First-principles data

2H-MoTe2 (space group P63/mmc), C interstitial | HSE (remark: a lower state may be missing; a charge may not be stable; this method missed its lab check) | transition level above valence band (+2/+1): 0.16 eV | transition level below conduction band (+2/+1): 1.05 eV | transition level above valence band (+1/0): 0.22 eV | transition level below conduction band (+1/0): 0.99 eV
Si-terminated bare CoSi2(111) surface (outermost trilayer Si-Co-Si), C atom (in CF; bonded to F, and to 2 Si and 2 Co of the surface) of reacted CF2 (split into CF (on Co and Si) and F (on Si)), adsorption density 0.91 nm⁻² | PBEsol ΔSCF on r2SCAN+rVV10 geometries (remark: not checked against measurements; other products may be lower) | core-level C 1s binding-energy shift (relative to C bonded to 2 F in gaseous CF2, after adding the adsorbate-free surface's work function): -8.02 eV